KAlF4 [P4/mbm] by the RPA on formation and cohesion (on PBEsol's orbitals) => RPA formation energy -3.56 eV atom⁻¹, cohesive energy E_coh from ACFDT-RPA 4.62 eV atom⁻¹
Pd6Sn2B [Fm-3m, no. 225] by the RPA on formation and cohesion (on PBEsol's orbitals) (remark: from white Sn) => RPA formation energy -0.49 eV atom⁻¹
LaAuSb [P63/mmc] by the RPA on formation and cohesion (on PBEsol's orbitals) => RPA formation energy -1.04 eV atom⁻¹
BaPtSi3 [I4mm, no. 107] by the RPA on formation and cohesion (on PBEsol's orbitals) => RPA formation energy -0.62 eV atom⁻¹